{"formula": "WPCl", "sg": "P-6m2", "case": "under 0.5 GPa", "xc": "PBE+D3(BJ)", "theoretical electronic band gap [eV]": 0.0}
{"formula": "Zn2SiO4", "sg": "I-42d", "case": "-3% biaxial strain parallel to (001)", "xc": "rigid-ion Morse (force field)", "E(ε) − E(0) [meV/atom]": 5.294, "⟨σ∥⟩ (tension positive) [GPa]": -2.214}
{"formula": "LiTaS3", "sg": "R3c", "xc": "GGA-PBE", "E_f [eV/atom]": -1.0}
{"formula": "Sn2PbSi5", "sg": "Pm", "case": "with the lattice vectors of Sn2GeSi5", "xc": "optB86b-vdW", "remark": "doubtful", "density of electronic states g(E) within roughly 0.2 eV on either side of the Fermi level [states/eV per atom]": 0.040}
{"formula": "GaAl2AsSb2", "sg": "P3m1", "xc": "LDA", "remark": "without LO-TO splitting", "maximum zone-center phonon frequency (no LO-TO splitting) [cm⁻¹]": 341}
{"formula": "CoNi2Si6", "sg": "P-3m1", "case": "biaxially strained by +1.5% in the (0001) plane, cell otherwise fixed", "xc": "GGA-PBE", "density of electronic states g(E) within roughly 0.2 eV on either side of the Fermi level [states/eV per atom]": 0.216, "E(ε) − E(0) [meV/atom]": 6.695, "⟨σ∥⟩ (tension positive) [GPa]": 5.260}
{"formula": "WPI", "sg": "P-6m2", "case": "under 4 GPa", "xc": "PBE+D3(BJ)", "lattice parameter along the a axis [Å]": 3.282, "lattice parameter c [Å]": 12.04, "crystal density [g cm⁻³]": 10.11, "avg. NN distance rNN [Å]": 2.600, "min. W–1NN distance [Å]": 2.426, "maximum first-shell W–neighbour separation r_max [Å]": 2.774}
{"formula": "WTa3Si2Ge2", "sg": "Pm", "xc": "GGA-PBEsol", "E_f [eV/atom]": -0.2}
{"formula": "ordered Ge0.25Si0.75", "sg": "C2/m", "case": "under 2 GPa", "xc": "GFN1-xTB (tight binding)", "theoretical minimum direct energy gap [eV]": 0.703}
{"formula": "AgPdCuBi", "sg": "P3m1", "xc": "GGA-PBEsol", "density of electronic states g(E) within roughly 0.2 eV on either side of the Fermi level [states/eV per atom]": 0.374, "mean Fermi velocity ⟨vF⟩ [10⁵ m/s]": 7.561}
{"formula": "SiGe3", "sg": "P3m1", "case": "-0.75% biaxial strain in the (0001) plane", "xc": "LDA", "lattice parameter along the a axis [Å]": 3.892, "lattice parameter c [Å]": 12.90, "crystal density [g cm⁻³]": 4.827, "avg. NN distance rNN [Å]": 2.385, "min. Ge–1NN distance [Å]": 2.370, "maximum first-shell Ge–neighbour separation r_max [Å]": 2.439}
{"formula": "PdPtNi6", "sg": "P4/mmm", "xc": "optB88-vdW", "density of electronic states g(E) within roughly 0.2 eV on either side of the Fermi level [states/eV per atom]": 1.654, "spin polarization near EF [%]": -70.24, "largest atomic spin magnetic moment [μB]": 0.725}
{"formula": "α-MgCl2", "sg": "R-3m", "case": "+3% biaxial strain in the (0001) plane", "xc": "PBE+D3(BJ)", "remark": "without LO-TO splitting", "maximum zone-center phonon frequency (no LO-TO splitting) [cm⁻¹]": 320}
{"formula": "Mg2Zn3O5", "sg": "I-4m2", "xc": "TPSS", "theoretical minimum direct energy gap [eV]": 1.448, "expt.": "Zn0.6Mg0.4O (alloy, wurtzite, P63mc): optical gap 4.35 eV (film, 298 K, approximate, excitonic absorption edge, barrier layers, optical transmittance)"}
{"formula": "zinc-blende SiGe", "sg": "F-43m", "xc": "GW (G0W0 from PBE)", "theoretical electronic band gap [eV]": 1.0, "expt.": "Si0.5Ge0.5 (alloy, amorphous): optical gap 1.43 eV (film, hydrogenated a-Si,Ge:H, about 50 at.% Ge, magnetron sputtered, Tauc plot)"}
{"formula": "Au2I3", "sg": "R-3c", "case": "under 8 GPa", "xc": "GGA-PBE", "density of electronic states g(E) within roughly 0.2 eV on either side of the Fermi level [states/eV per atom]": 0.698}